Calculated properties

We ran GGA-PBE on a (111) film of CeSn3 (about 8 Å thick, with Y for the outermost Ce) and found that its spin polarization around the Fermi energy is 49.40 % and its maximum spin magnetic moment on a single atom is 0.862 μB. When the (100) Z-phase NbCrN surface (7.5 Å film) is calculated with LDA, the spin polarization around the Fermi energy is 11.29 % and the maximum spin magnetic moment on a single atom is 1.223 μB.